Formula	Symmetry	System	Theory	Remark	Radial force constant k_r between Si and each of its 3 nearest N neighbours [eV/Å²]	Radial force constant k_r between Si and each of its 3 nearest Al neighbours [eV/Å²]	Bond-stretching force constant k between Si and its 4th through 6th closest Al atoms [eV/Å²]
wurtzite AlN	P63mc	interstitial Si, charge +2	hybrid DFT (HSE06)	rough, as a distortion around the defect is nearly unstable	11.8	8.8	9.4